Relaxed structures from a DFT study of the reaction MoF5* → MoF4* + F* on Si-terminated Mo3Si(110) precovered with 3.0 N(CH3)2 per nm²

They can include metastable forms and reference structures, such as a clean host or a free molecule. Learned potentials proposed many of the starting structures, and made any amorphous part.

A slab (C8H24Mo48N4Si24), relaxed in rev-vdW-DF2 with the first 32 atoms held:
108
Lattice="11.9807 0 0 -3.9936 11.2955 0 0 0 22.5" pbc="T T F"
Si 5.99 0 6
Si 9.984 1.412 6
Si 1.997 2.824 6
Si 5.99 4.236 6
Si -1.997 5.648 6
Si 1.997 7.06 6
Si 5.99 8.472 6
Si -1.997 9.884 6
Mo 0.499 0.706 6.865
Mo 3.494 0.706 6.865
Mo -0.499 3.53 6.865
Mo 8.486 3.53 6.865
Mo 4.493 6.354 6.865
Mo 7.488 6.354 6.865
Mo 0.499 9.178 6.865
Mo 3.494 9.178 6.865
Mo 7.987 0.706 7.729
Mo 5.99 2.118 7.729
Mo 3.994 3.53 7.729
Mo 1.997 4.942 7.729
Mo 0 6.354 7.729
Mo -1.997 7.766 7.729
Mo 7.987 9.178 7.729
Mo 5.99 10.589 7.729
Mo 1.498 2.118 8.594
Mo 10.483 2.118 8.594
Mo 6.489 4.942 8.594
Mo 9.485 4.942 8.594
Mo 2.496 7.766 8.594
Mo 5.491 7.766 8.594
Mo -1.498 10.589 8.594
Mo 1.498 10.589 8.594
Si 0 0.001 9.437
Si 3.999 1.405 9.43
Si 7.994 2.834 9.43
Si -0.001 4.226 9.431
Si 3.999 5.66 9.448
Si 7.984 7.054 9.433
Si 3.995 9.871 9.434
Si -0.011 8.466 9.476
Mo 9.441 0.61 10.328
Mo 6.563 0.793 10.304
Mo 5.43 3.466 10.337
Mo 2.557 3.623 10.286
Mo 1.455 6.299 10.336
Mo -1.455 6.405 10.342
Mo -2.534 9.109 10.342
Mo 6.544 9.271 10.308
Mo 2 0.697 11.119
Mo -0.003 2.097 11.139
Mo 9.961 3.506 11.137
Mo 5.993 6.35 11.127
Mo 2.01 9.19 11.128
Mo 7.982 4.914 11.153
Mo 3.999 7.769 11.168
Mo 0.003 10.581 11.174
Mo 4.418 2.007 12.015
Mo 0.418 4.833 11.993
Mo 8.448 7.629 12.011
Mo 7.524 2.192 12.119
Mo 3.559 5.059 12.15
Mo 4.463 10.517 12.116
Mo 7.607 10.716 12.149
Mo -0.465 7.822 12.172
Si 2.044 2.92 12.63
Si 6.061 0.081 12.661
Si 9.938 1.339 12.701
Si 6.083 8.552 12.653
Si 5.958 4.214 12.761
Si 1.99 7.029 12.759
Si -1.997 9.813 12.782
Si -1.961 5.632 12.857
N 4.796 4.708 14.149
H 1.571 1.094 14.239
N 0.911 7.554 14.168
H 1.404 9.612 14.242
N -3.117 10.391 14.158
H 5.35 6.75 14.284
N 9.681 5.136 14.527
H 4.356 2.668 14.582
H -0.735 3.724 14.61
H 0.532 5.523 14.637
H 8.3 8.401 14.622
H 7.951 6.321 14.662
C 1.196 0.317 14.915
C 4.988 5.941 14.931
C 1.172 8.787 14.924
H 9.645 3.071 15.028
C 4.413 3.643 15.092
C 10.299 3.97 15.116
H 7.706 4.609 15.084
C 0.582 6.499 15.14
C 8.44 9.368 15.125
C 8.424 5.459 15.157
H 0.288 0.693 15.416
H 4.023 6.251 15.369
H 3.42 3.858 15.523
H 0.275 9.055 15.509
H -0.397 6.698 15.604
H 2.022 8.652 15.621
H 7.48 9.657 15.586
H 1.967 0.109 15.681
H 5.709 5.78 15.753
H 5.158 3.567 15.906
H 1.361 6.446 15.925
H -2.778 9.245 15.917
H 10.503 4.135 16.192
H 8.561 5.695 16.231
